Computed values

A Zn dopant on a Hg site (Zn_{Hg}) in defect chalcopyrite mercury thiogallate (1 in every 5 substituted) was studied in r²SCAN, where its ΔE_sub equals -1.42 eV. Within LDA, cuprite-structure silver oxide(1 1 1) (10.7 Å thick film) is found to have an ionization potential of 5.28 eV. Within SCAN, the neutral O self-interstitial (O_{i}) in Hf2ZrTiO8 in I-42m, no. 121 (24-atom host supercell, chemical potentials taken from the elemental phases) (remark: doubtful: it includes the strain energy of another functional's geometry) is found to have a defect formation energy of 1.74 eV. A P dopant on a Si site (P_{Si}) (site 4 of 4) in ordered Si0.5Sn0.5 in P1, no. 1 (1 in every 16 substituted) was studied in LDA (remark: doubtful), where its density of states N(E) averaged over approximately EF ± 0.4 eV equals 0.167 states/eV per atom.